First-principles data

AgRhSe2 [C2/m] was studied in r²SCAN, where its field gradient Vzz (Ag) equals -10.6 ×10²¹ V/m², its field gradient's asymmetry (Ag) equals 0.96, its field gradient Vzz (Rh) equals 3.93 ×10²¹ V/m² and its field gradient's asymmetry (Rh) equals 0.04. Within r²SCAN, Ca2Ir3Ga5 [Ibam] is found to have a field gradient Vzz (Ca) of 2.19 ×10²¹ V/m², a field gradient's asymmetry (Ca) of 0.45, a quadrupole coupling size (Ca) of 2.16 MHz and a highest NQR line (Ca) of 0.453 MHz. monoclinic Ba₂AgZn₂ [#12] was studied in r²SCAN, where its field gradient Vzz (Ag) equals 10.0 ×10²¹ V/m² and its field gradient's asymmetry (Ag) equals 0.14. Within r2SCAN+rVV10, YMo6Te8 [R-3] is found to have a field gradient Vzz (Y) of -7.31 ×10²¹ V/m², a field gradient's asymmetry (Y) of 0.00, a field gradient Vzz (Mo) of -3.62 ×10²¹ V/m², a field gradient's asymmetry (Mo) of 0.69, a quadrupole coupling size (Mo) of 1.92 MHz and a highest NQR line (Mo) of 0.536 MHz.